r2SCAN-D4//ωB97X-D3(BJ) predicts that the gas-phase reaction e + TiClBr → TiBr + Cl⁺ + 2e (remark: not checked against measurements) has a 0 K thermochemical threshold energy of 18.01 eV.
r2SCAN-D4//ωB97X-D3(BJ) gives the gas-phase dissociative electron attachment e⁻ + Al(allyl)Me2 → Al(allyl)Me + CH3⁻ (remark: not checked against measurements) a 0 K thermochemical threshold energy of 3.15 eV.